{"formula": "interstitial O near SiO2 on polar GaN faces", "case": "0.2 Å into the GaN from interface 1, the Ga face, (0001), of GaN against SiO2, bonded to 4 Ga at charge +2, bonded to 3 Ga at charge -2", "xc": "HSE06", "remark": "one site in one model; shallow levels aren't counted; includes a wider rearrangement of the stack; the defect moves or rebonds away from this site; its depth differs with its charge", "most stable defect charge state with the Fermi energy at the valence-band maximum of GaN [e]": 2, "stable charge state at the CBM of GaN [e]": -2}